[PBE0-D3(BJ)/SMD//B3LYP-D4] aqueous cleavage of the In-O bond of In(OH)2(H2O)-OZn(OH)(H2O)2 (a cluster model of an oxide of In, Ga, Zn or Sn, such as IGZO or ITO) by H2O2 (keeping its O-O bond), 3 further explicit waters, etchant at 1 mol/L, a path on which the metal first binds the new group (remark: this method missed its lab check; the metal has fewer neighbors than in many solids, so may react far more easily than its film; the metal may hold too few waters; ωB97M-V's barriers on metals are below measured ones; forms with a further bridge, which can be much lower, were left out): activation free energy at 25 °C (largest rise from the reactants or any earlier minimum) = 37.9 kJ mol⁻¹, log₁₀(k_TST/s⁻¹) per bond (25 °C, [etchant] = 1 M) = 6.1
[DLPNO-CCSD(T)/CBS//B3LYP-D4 plus ωB97M-V/SMD solvation] Si-O bond breaking by F⁻(aq) in a cluster model of hydrogen silsesquioxane (SiH(OH)2-OSiH3), 3 further explicit waters, etchant at 1 mol/L, associative path (remark: this method missed its lab check): activation free energy at 25 °C (largest rise from the reactants or any earlier minimum) = 55.3 kJ mol⁻¹, log₁₀(k_TST/s⁻¹) per bond (25 °C, [etchant] = 1 M) = 3.1
[ωB97M-V/SMD//B3LYP-D4] aqueous oxidation of the Si-P bond of SiH2(OH)-PH2 (a cluster model of phosphorus-doped silicon) by HO2⁻, 3 further explicit waters, etchant at 1 mol/L, multistep oxidation (remark: this method missed its lab check): activation free energy at 25 °C (largest rise from the reactants or any earlier minimum) = 47.8 kJ mol⁻¹, log₁₀(k_TST/s⁻¹) per bond (25 °C, [etchant] = 1 M) = 4.4, log k2 (Eyring, per bond, k2 in M⁻¹ s⁻¹, 25 °C, infinite dilution) = 6.9
[r2SCAN-D4/SMD//B3LYP-D4] H3O⁺-assisted hydrolysis of Ga(OH)2(H2O)–PH2 (a cluster mimicking GaP) at the Ga–P bond in water, 1 further explicit water, etchant at 1 mol/L, hydrolysis (remark: this method missed its lab check; the metal has fewer neighbors than in many solids, so may react far more easily than its film; the metal may hold too few waters; with so few waters the separated reactants lie too high, so the etchant seems too reactive; ωB97M-V's barriers on metals are below measured ones): activation free energy at 25 °C (largest rise from the reactants or any earlier minimum) = 51.8 kJ mol⁻¹, log₁₀(k_TST/s⁻¹) per bond (25 °C, [etchant] = 1 M) = 3.7
[r2SCAN-D4/SMD//B3LYP-D4] HF-assisted H2O2 oxidation of the Si-Si bond of the Si model cluster Si(OH)3-SiH3 in aqueous solution, 3 further explicit waters, etchant at 1 mol/L, its parts already together, multistep oxidation (remark: this method missed its lab check): activation free energy at 25 °C (largest rise from the reactants or any earlier minimum) = 54.5 kJ mol⁻¹, log10 of the Eyring rate constant per bond (s⁻¹) at 25 °C and 1 M preassociated etchant = 3.2
[r2SCAN-D4/SMD//B3LYP-D4] the aqueous cleavage of the Si-H bond of SiH(GeH3)F-H (a cluster model of SiGe) by F⁻, 3 further explicit waters, etchant at 1 mol/L, associative path (remark: this method missed its lab check): activation free energy at 25 °C (largest rise from the reactants or any earlier minimum) = 76.0 kJ mol⁻¹, log₁₀(k_TST/s⁻¹) per bond (25 °C, [etchant] = 1 M) = -0.5
[ωB97M-V/SMD//B3LYP-D4] hydrolysis of the Si–Ge bond in the SiGe cluster model SiF3-GeH3 by H2O in aqueous solution, 3 further explicit waters, in pure water, associative path (remark: this method missed its lab check; ωB97M-V's barriers for Ge and SiGe are far above those from measured etch rates): activation free energy at 25 °C (largest rise from the reactants or any earlier minimum) = 76.2 kJ mol⁻¹, log10 k (Eyring, per bond, k in s⁻¹, 25 °C, pure water) = -0.6
[ωB97M-V/SMD//B3LYP-D4] the aqueous cleavage of the Si-O bond of SiF3-OB(OH)3⁻ (a cluster model of borosilicate glass) by OH⁻, 3 further explicit waters, etchant at 1 mol/L, a second alternative to the lowest path found, associative path (remark: this method missed its lab check; continuum solvation is poor at so high a charge): activation free energy at 25 °C (largest rise from the reactants or any earlier minimum) = 65.1 kJ mol⁻¹
[ωB97M-V/SMD//B3LYP-D4] Si-O bond-breaking reaction in wet etching of As-doped oxide (modeled as a SiF3-OAs(OH)2 cluster) by aqueous OH⁻, 3 further explicit waters, etchant at 1 mol/L, an alternative to the lowest path found, associative path (remark: this method missed its lab check): activation free energy at 25 °C (largest rise from the reactants or any earlier minimum) = 66.7 kJ mol⁻¹
[r2SCAN-D4/SMD//B3LYP-D4] cleavage of the B–O bond in the [BF(OH)2-OH]⁻ anion by aqueous HF, 3 further explicit waters, etchant at 1 mol/L, dissociative path (remark: this method missed its lab check): activation free energy at 25 °C (largest rise from the reactants or any earlier minimum) = 32.4 kJ mol⁻¹, log₁₀(k_TST/s⁻¹) per bond (25 °C, [etchant] = 1 M) = 7.1
[r2SCAN-D4/SMD//B3LYP-D4] Si–C bond hydrolysis of the low-k SiCOH model cluster Si(OSiH3)2(OH)-CH3 in liquid water, 3 further explicit waters, in pure water, associative path (remark: this method missed its lab check): activation free energy at 25 °C (largest rise from the reactants or any earlier minimum) = 183.9 kJ mol⁻¹, log10 k (Eyring, per bond, k in s⁻¹, 25 °C, pure water) = -19.4
[r2SCAN-D4/SMD//B3LYP-D4] Si–Si bond oxidation by HO2⁻ in water at a SiH(OH)-Si edge site of the H-capped Si10 cage cluster modeling Si(100), 3 further explicit waters, etchant at 1 mol/L, multistep oxidation (remark: this method missed its lab check): activation free energy at 25 °C (largest rise from the reactants or any earlier minimum) = 39.4 kJ mol⁻¹, log₁₀(k_TST/s⁻¹) per bond (25 °C, [etchant] = 1 M) = 5.9
[r2SCAN-D4/SMD//B3LYP-D4] aqueous cleavage of the Sc-N bond of Sc(OH)2(H2O)-NHSc(OH)2(H2O) (a cluster model of ScN) by H2O2 (keeping its O-O bond), 3 further explicit waters, etchant at 1 mol/L, an alternative to the lowest path found, a path on which the metal first binds the new group (remark: this method missed its lab check; the metal has fewer neighbors than in many solids, so may react far more easily than its film; the metal may hold too few waters; ωB97M-V's barriers on metals are below measured ones; forms with a further bridge, which can be much lower, were left out): activation free energy at 25 °C (largest rise from the reactants or any earlier minimum) = 47.2 kJ mol⁻¹
[PBE0-D3(BJ)/SMD//B3LYP-D4] the aqueous cleavage of the Si-N bond of Si(NH2)3-NHSiH3 (a cluster model of silicon nitride) by acid hydrolysis with H3O⁺, 3 further explicit waters, etchant at 1 mol/L, a second alternative to the lowest path found, associative path (remark: this method missed its lab check; ωB97M-V's Si-N barriers are far below those from measured etch rates): activation free energy at 25 °C (largest rise from the reactants or any earlier minimum) = 65.7 kJ mol⁻¹
[ωB97M-V/SMD//B3LYP-D4] the aqueous cleavage of the Si-O bond of Si(OH)3-OAl(OH)3⁻ (a cluster model of a silicate of Al) by F⁻, 3 further explicit waters, etchant at 1 mol/L, an alternative to the lowest path found, associative path (remark: this method missed its lab check; continuum solvation is poor at so high a charge; the metal has fewer neighbors than in many solids, so may react far more easily than its film; the metal may hold too few waters; forms with a further bridge, which can be much lower, were left out): activation free energy at 25 °C (largest rise from the reactants or any earlier minimum) = 104.6 kJ mol⁻¹
[ωB97M-V/C-PCM//B3LYP-D4] Si–Si bond cleavage in the silicon cluster model SiH2(SiH3)-SiH3 by OH⁻ in the presence of N(CH3)4⁺ in aqueous solution, 3 further explicit waters, etchant at 1 mol/L, its parts already together, associative path (remark: this method missed its lab check): activation free energy at 25 °C (largest rise from the reactants or any earlier minimum) = 40.2 kJ mol⁻¹, log10 of the Eyring rate constant per bond (s⁻¹) at 25 °C and 1 M preassociated etchant = 5.8